Simulation summary

[DFT (r2SCAN)] MnCo4Ga3 in Pmmm: shear modulus = 94.3 GPa, Young's modulus = 239 GPa, Poisson ratio = 0.27, density = 8.83 g/cm³, hydrostatic bulk modulus = 169 GPa, universal anisotropy index = 0.98
[DFT (r2SCAN)] LaNiCuIn2 in P4/nmm: quadrupole coupling size (Ni) = 0.609 MHz, highest NQR line (Ni) = 0.305 MHz, field gradient Vzz (Cu) = 1.12 ×10²¹ V/m², field gradient's asymmetry (Cu) = 0.00, quadrupole coupling size (Cu) = 5.95 MHz, highest NQR line (Cu) = 2.97 MHz
[DFT (r2SCAN)] YbIrGe in Pnma: hydrostatic bulk modulus = 131 GPa
[DFT (r2SCAN)] AgZrSi2O7 in C2: mean Bader basin volume (Ag) = 16.2 Å³, mean Bader basin volume (Zr) = 10.2 Å³, mean Bader basin volume (Si) = 2.8 Å³, mean Bader basin volume (O) = 14.9 Å³
[DFT (r2SCAN)] CsRbCuF6 in C2: distance to the next valence band of its spin = 0.69 eV, distance to the valence top of the other spin = 0.62 eV
[DFT (r2SCAN)] K2Fe2CrSe4 in C2/m: nearest neighbours (Fe–Se) = 2.45 Å, nearest neighbours (Cr–Se) = 2.60 Å, nearest neighbours (K–Se) = 3.25 Å
[r2SCAN+rVV10] Rb3Ce2NpS6 in C2/m: electron density of states mass = 0.96 m_e, effective density of conduction states at 300 K = 2.4e+19 per cm³, distance to the next conduction band of its spin = 0.15 eV, distance to the conduction bottom of the other spin = 0.26 eV, hole density of states mass = 16 m_e, effective density of valence states at 300 K = 1.6e+21 per cm³
[DFT (r2SCAN)] YTiFe4 in F-43m: mean Bader charge (Y) = 1.45 e, mean Bader charge (Ti) = 1.08 e, mean Bader charge (Fe) = -0.63 e
[r2SCAN+rVV10] Cd2AsCl2 in P2_1/c: gap slope with pressure = 18.4 meV/GPa, calculated gap slope with log volume = -0.72 eV, hydrostatic bulk modulus = 39.1 GPa
[DFT (r2SCAN)] MgRh6Bi4 in P-6m2: states at the Fermi level = 0.56 per eV per atom
[DFT (r2SCAN)] Sc4RuCu2 in R-3m: quadrupole coupling size (Cu) = 3.15 MHz, highest NQR line (Cu) = 1.58 MHz
[r2SCAN+U] V3O5F in P-1: mean Bader basin volume (V) = 7.3 Å³, mean Bader basin volume (O) = 11.9 Å³, mean Bader basin volume (F) = 10.8 Å³
[DFT (r2SCAN)] CsNaHgSe in P4/nmm: r2SCAN gap without the coupling = 0.12 eV
[r2SCAN+U] CrSO4·3H2O in Cc: mean spins with what they induce (Cr) = 4 μB
[DFT (r2SCAN)] YPdGe2 in R-3m: highest NQR line (Ge) = 3.00 MHz
[DFT (r2SCAN)] CaLaRhGa in Amm2: colour CIELAB (L*) = 79, colour CIELAB (a*) = 0.00, colour CIELAB (b*) = 3, colour CIELAB (C*) = 3